Relaxed structures from a DFT study of a free-standing 0.64 nm thick (110) film of Nb3Al (Pm-3n); 7 atomic layers, both faces Nb-terminated and cut 0.92 Å above the next Al layer

They can include metastable forms, forms that only their symmetry keeps from distorting, and reference structures, such as a clean host or a free molecule. Many lattices were held, and may come from another functional.

A film (4 Al and 10 Nb atoms), relaxed in PBEsol:
14
Lattice="5.2049 0 0 0 7.3608 0 0 0 20.5" pbc="T T F"
Nb 0.076 1.065 7.675
Nb 2.542 2.612 7.675
Al 5.185 3.69 8.459
Al 2.635 7.35 8.464
Nb 2.59 4.535 9.36
Nb 0.018 6.505 9.361
Nb 1.3 1.836 10.224
Nb 3.904 1.846 10.247
Nb 5.197 4.536 11.108
Nb 2.602 6.505 11.111
Al 2.582 3.689 12.007
Al 0.006 7.352 12.007
Nb 2.618 1.065 12.792
Nb 5.171 2.615 12.79

A film (4 Al and 10 Nb atoms), relaxed in r2SCAN:
14
Lattice="5.2049 0 0 0 7.3608 0 0 0 20.5" pbc="T T F"
Nb 0 1.048 7.638
Nb 2.602 2.633 7.638
Al 2.602 0.009 8.468
Al 0 3.672 8.468
Nb 2.602 4.533 9.358
Nb 0 6.508 9.358
Nb 1.301 1.84 10.25
Nb 3.904 1.84 10.25
Nb 0 4.533 11.142
Nb 2.602 6.508 11.142
Al 0 0.009 12.032
Al 2.602 3.672 12.032
Nb 2.602 1.048 12.862
Nb 0 2.633 12.862
